First-principles data

## Ta-Mn-Fe-Al compound Ta3Mn7FeAl [P3m1, No. 156], V_Ta^0 center (next to 3 Al, 3 Fe, 9 Mn and 1 Ta), 36-atom cell, from the pure elements
r2SCAN+rVV10 results
remark: doubtful: it includes the strain energy of another functional's geometry
defect formation energy: 4.64 eV